## YbO(OH) (Pnma)
r2SCAN shifted to the HSE06 gap results
refractive index at long wavelengths: 1.71
electronic permittivity: 2.92
refractive index at 589 nm: 1.72
birefringence at long wavelengths: 0.043
birefringence at 589 nm: 0.045
Abbe number: 70

## As2O3 (P21)
r2SCAN+rVV10 shifted to the HSE06 gap results
refractive index at long wavelengths: 1.93
electronic permittivity: 3.72
refractive index at 589 nm: 1.97
birefringence at long wavelengths: 0.102
birefringence at 589 nm: 0.116
Abbe number: 28
observed: As2O3 (claudetite): refractive index 1.92 (biaxial crystal); As2O3 (claudetite, P21/c): size of the birefringence 0.14 (greatest minus least index)

## alpha′-Ca(BH4)2 (I-42d)
r2SCAN shifted to the HSE06 gap results
refractive index at long wavelengths: 1.59
electronic permittivity: 2.53
refractive index at 589 nm: 1.61
birefringence at long wavelengths: 0.008
birefringence at 589 nm: 0.008
Abbe number: 42

## LiAg3Np2S6 (C2/m)
r2SCAN shifted to the HSE06 gap results
refractive index at long wavelengths: 2.85
electronic permittivity: 8.15
refractive index at 589 nm: 3.15
birefringence at long wavelengths: 0.283
birefringence at 589 nm: 0.604
onset of direct absorption at 1 per μm: 1.60 eV